Computed values

Crystal; Symmetry; Case; Theory; Result
RuCo2NiSi8; Pmmm; +0.75% biaxial strain in the (001) plane; PET-OMat-S (machine-learned potential); "energy relative to the unstrained cell 0.885 meV/atom; mean in-plane stress, positive in tension 1.371 GPa"
Li2NbBiO6; R-3; -2% biaxial strain in the (11-20) plane; PBEsol; "energy relative to the unstrained cell 7.556 meV/atom; mean in-plane stress, positive in tension -5.534 GPa"
θ-Al2O3; -; +2.25% shear strain between [001] and [010]; MACE-MPA-0 (machine-learned potential); "energy relative to the unstrained cell 0.994 meV/atom; shear stress 1.460 GPa"
SbSI; Pnma; +1% biaxial strain in the (001) plane; MACE-MPA-0+D3(BJ) (machine-learned potential); "energy relative to the unstrained cell 0.802 meV/atom; mean in-plane stress, positive in tension 0.427 GPa"